crystal & space group & method & heat of formation [eV atom⁻¹] \\
\hline
orthorhombic Rb4Cu5O10 & Fmmm, no. 69 & DFT (r2SCAN) & -1.00 \\
rhombohedral Y2MgGeO6 & R3, no. 146 & DFT (r2SCAN) & -3.09 \\
AuCu3-type YIn3 & Pm-3m & DFT (r2SCAN) & -0.53 \\
Hf6O9N2 & P1 & DFT (PBE) & -3.03 \\
Co2GeSi2 & P-3m1 & DFT (r2SCAN) & -0.18 \\
hexagonal IrPt2B2 & P63/mmc, no. 194 & DFT (LDA) & -0.20 \\
orthorhombic CsAuTe & Pmma, no. 51 & DFT (PBE) & -0.73 \\
orthorhombic TlLaHf2S6 & Pmc21, no. 26 & DFT (r2SCAN) & -1.77 \\
orthorhombic YCuS2 & P212121, no. 19 & r2SCAN+rVV10 & -1.56 \\
monoclinic KLaAlF7 & P21, no. 4 & r2SCANh & -4.02 \\
orthorhombic Bi2PtO2Br4 & Pnnm, no. 58 & r2SCAN+rVV10 & -0.92 \\
orthorhombic Mo2Cl3F3 & Cmcm, no. 63 & r2SCAN+rVV10 & -1.92 \\
RaBaFeMoO6 & F-43m & r2SCAN+U & -2.50 \\
Li3Sr2CrN4 & C2/c & DFT (r2SCAN) & -0.86 \\
orthorhombic ZnFeO2 & Fdd2, no. 43 & r2SCAN+U & -1.52 \\
Fe2PdO4 & I41/amd & r2SCAN+U & -1.13 \\